First-principles data

1. (110) orthorhombic AuMg2Sr surface (Cmcm), 8.2 Å slab: r²SCAN (remark: doubtful) density of states within about 0.2 eV of the Fermi level 0.757 states/eV per atom